Simulation summary

The (11-20) surface of Co<sub>3</sub>Cu (space group R-3m, #166) (6.1 Å slab) was studied in r2SCAN+rVV10, where its calculated band-gap energy equals 0.00 eV.